Simulation summary

When orthorhombic ordered GaP$_{0.25}$As$_{0.75}$ (Amm2) (+1.5% biaxial strain in the (001) plane) is calculated with r2SCAN+rVV10, the hole mass (harmonic mean over directions) is 0.141 m_e, the energy relative to the unstrained cell is 3.915 meV/atom and the mean in-plane stress, positive in tension is 1.876 GPa.
We ran GLLB-SC on hexagonal ScYO$_{3}$ (P6$_{3}$/mmc) (remark: doubtful) and found that its hole mass (harmonic mean over directions) is 1.710 m_e.
We ran GLLB-SC on YAl3O6 (R3) (+1.6% uniaxial strain along [0001]) (remark: doubtful) and found that its hole mass (harmonic mean over directions) is 2.303 m_e.
We ran DFT-r2SCAN on monoclinic Cr$_{2}$Br$_{5}$ (C2/c) (remark: doubtful) and found that its hole mass (harmonic mean over directions) is 1.809 m_e.
When a sheet of CrOI is calculated with DFT-PBE (remark: not the ground state; doubtful: the gap is so narrow that the bands may be inverted), the hole mass (harmonic mean over directions) is 0.473 m_e.
When cubic CoVSi (F$\bar{4}$3m) is calculated with AM05, the hole mass (harmonic mean over directions) is 0.676 m_e, the shear modulus (Hill average) is 108.5 GPa, the Young's modulus (Hill average) is 276.5 GPa, the elastic constant C11 is 347.1 GPa and the elastic constant C12 is 132.6 GPa.
When orthorhombic Ti$_{3}$CaBa$_{2}$O$_{9}$ (Amm2) (+0.75% biaxial strain in the (001) plane) is calculated with DFT-PBE, the hole mass (harmonic mean over directions) is 1.338 m_e, the energy relative to the unstrained cell is 1.309 meV/atom and the mean in-plane stress, positive in tension is 2.257 GPa.
We ran DFT-PBEsol on KLuTi2O6 (Amm2) and found that its hole mass (harmonic mean over directions) is 1.548 m_e.
We ran DFT (LDA) on HfS3 (P21/m) (+4.5% biaxial strain in the (001) plane) and found that its hole mass (harmonic mean over directions) is 0.935 m_e, its energy relative to the unstrained cell is 35.03 meV/atom and its mean in-plane stress, positive in tension is 6.271 GPa.
We ran BLYP on monoclinic Ge$_{3}$SeTe$_{2}$ (C2/m) (remark: doubtful) and found that its hole mass (harmonic mean over directions) is 0.035 m_e.
We ran mBJ on GeSi2O6 (C2) (+1% biaxial strain in the (001) plane) (remark: doubtful) and found that its hole mass (harmonic mean over directions) is 3.944 m_e.
When monoclinic Zn$_{3}$Cd$_{3}$STe$_{5}$ (Cm) (-1.5% biaxial strain in the (001) plane, other dimensions held) is calculated with GLLB-SC, the hole mass (harmonic mean over directions) is 0.263 m_e.
We ran DFT-PBEsol on hexagonal GaLuO$_{3}$ (P6$_{3}$/mmc) and found that its hole mass (harmonic mean over directions) is 1.066 m_e.
When rhombohedral ordered Cd$_{0.6}$Zn$_{0.4}$Se (R3m) is calculated with DFT-r2SCAN, the hole mass (harmonic mean over directions) is 0.285 m_e.
We ran TPSS on monoclinic ordered Ga$_{0.6}$Al$_{0.4}$Sb (C2) and found that its hole mass (harmonic mean over directions) is 0.103 m_e.
When InGaSe2 (P-6m2) is calculated with PBE+D3(BJ), the hole mass (harmonic mean over directions) is 0.165 m_e.